First-principles data

DFT-PBEsol gives BaPdSi₂ (R3̄m, No. 166) a bulk modulus of 78 GPa.
DFT-r2SCAN gives Hf₂AlN₃ (Immm, No. 71) (in the Hf₂ZrN₃ lattice) (remark: without LO-TO splitting) a top optical phonon of 569 cm-1.